Computed values

Formula  Space group  System  Method  Remark  E<sub>surf</sub> [J m⁻²]  experimental value
Ti<sub>2</sub>VMoN<sub>2</sub> (titanium vanadium molybdenum nitride)  Imm2  (100) face, film thickness 8.0 Å  r²SCAN  -  2.0  -
Sc<sub>5</sub>AlN<sub>6</sub> (scandium aluminum nitride)  C2/m  (100) face, film thickness 19.9 Å  GGA-PBEsol  -  1.2  -
SrCaSi  Pnma  (010) surface, 7.3 Å film  GGA-PBE  doubtful: it includes the strain energy of another functional's geometry  0.9  -
Cu-Ni-Sn compound Cu<sub>2</sub>NiSn  Pmn2<sub>1</sub>  (100) face, film thickness 8.5 Å  GGA-PBEsol  -  1.3  -
In2S3  R-3  (11-20) surface, 9.7 Å film  PET-OMAD-S+D3(BJ) (machine-learned potential)  -  0.7  -
WSiC<sub>2</sub>  P3m1  (11-20) face, film thickness 4.6 Å  r²SCAN  doubtful: it includes the strain energy of another functional's geometry  2.1  -
titania (TiO<sub>2</sub>)  Pnma  (001) face, film thickness 9.0 Å  GGA-PBEsol  -  0.8  TiO2 (rutile, P42/mnm): mean surface energy 2.2 J/m² (anhydrous surface)
ordered In<sub>0.5</sub>Ga<sub>0.5</sub>As<sub>0.5</sub>Sb<sub>0.5</sub>  R3m  (11-20) face, film thickness 8.8 Å  GGA-PBE  -  0.3  -
FeSi-type osmium monosilicide  -  (001) face, film thickness 7.2 Å  GGA-PBE  -  2.5  -
Pa-Pt compound PaPt<sub>3</sub>  P6<sub>3</sub>/mmc  (0001) face, film thickness 7.5 Å  r²SCAN  -  1.4  -
ScHgGaO4  R3m  (11-20) surface, 8.3 Å film  SevenNet-0 (machine-learned potential)  -  0.6  -
WSn2  P6222  (0001) surface, 7.5 Å film  PBEsol+SOC  doubtful: it includes the strain energy of another functional's geometry  1.1  -